Calculated properties

[CHGNet 0.3.0 (machine-learned potential)] B1 InN: bulk modulus = 99 GPa; vs measured: bulk modulus = 163 GPa (rock-salt, high-pressure phase, zero-pressure value, energy-dispersive XRD)
[DFT (r2SCAN)] ZrRhGa (space group #189): bulk modulus = 161 GPa
[PET-OMat-S (machine-learned potential)] ZrAuCuIn (space group #216): bulk modulus = 117 GPa
[MACE-MPA-0 (machine-learned potential)] Y4PdNi2Zn (space group #166): bulk modulus = 75 GPa
[DFT (PBEsol)] Cs2PdIClBr2 (space group #6): bulk modulus = 9 GPa
[rev-vdW-DF2] GeI2 (space group #186): bulk modulus = 17 GPa
[BEEF-vdW] MgLiP (space group #129): bulk modulus = 60 GPa
[DFT (r2SCAN)] Hf4MoN4 (space group #87): bulk modulus = 257 GPa
[MACE-MPA-0 (machine-learned potential)] In2GaP2As (space group #8): bulk modulus = 65 GPa
[PET-MAD-S 1.6 (machine-learned potential)] Cu2CdSnS2Se2 (space group #1), P1-ordered, unlike-pair fraction 50%: bulk modulus = 62 GPa
[DFT (PBEsol)] NaLi2YP2 (space group P-3m1): bulk modulus = 48 GPa
[DFT (PBEsol)] YIn4 (space group #11): bulk modulus = 59 GPa
[MACE-MPA-0+D3(BJ) (machine-learned potential)] Lu3NbO7 (space group #62): bulk modulus = 148 GPa
[hybrid DFT (HSE06)] Rb2PdNiH6 (space group #164): bulk modulus = 25 GPa
[PET-OMat-S (machine-learned potential)] CuNi3Sn3 (space group #8): bulk modulus = 101 GPa
[hybrid DFT (HSE06)] Al4CN2O (space group I-42m): bulk modulus = 190 GPa
[PET-MAD-S 1.6 (machine-learned potential)] YZnIn (space group #189): bulk modulus = 67 GPa
[EAM (force field)] Ag7Au (space group C2/m): bulk modulus = 105 GPa
[EAM (force field)] Co7Cu (space group Fm-3m): bulk modulus = 172 GPa
[PET-OMat-S (machine-learned potential)] Ga5NP4 (space group #44): bulk modulus = 83 GPa
[MACE-MPA-0 (machine-learned potential)] Hf4Pd (space group #139): bulk modulus = 122 GPa
[hybrid DFT (HSE06)] Ag5Cu3 (space group #107): bulk modulus = 99 GPa
[SevenNet-l3i5 (machine-learned potential)] IrMn8 (space group #139), with the lattice vectors of IrNi8: bulk modulus = 337 GPa
[DFT (PBEsol)] SnFe3 (space group #221): bulk modulus = 173 GPa
[DFT (PBEsol)] Ti2CoNiGe2 (space group Pmc21): bulk modulus = 179 GPa
[r2SCAN+D3(BJ)] C10Br22 (space group P-1) (remark: doubtful: the cells may differ in a second way, such as a distortion that only some of them made, so their differences needn't come from the stated change): bulk modulus = 11 GPa
[MACE-MPA-0 (machine-learned potential)] NbPd9Au2 (space group I4/mmm): bulk modulus = 161 GPa
[DFT (PBEsol)] IrCo4Ag (space group #156): bulk modulus = 226 GPa
[SevenNet-l3i5 (machine-learned potential)] AuSnSb (space group #156): bulk modulus = 55 GPa
[DFT (PBEsol)] SrCr2O5 (space group #11), with the lattice vectors of SrV2O5: bulk modulus = 67 GPa
[DFT (r2SCAN)] 9R-ZnS (space group R3m): bulk modulus = 78 GPa; vs measured: ZnS (zincblende, F-43m): bulk modulus = 77 GPa (low-temperature limit)
[DFT (r2SCAN)] Sc2FeAl4Sn2 (space group #139): bulk modulus = 90 GPa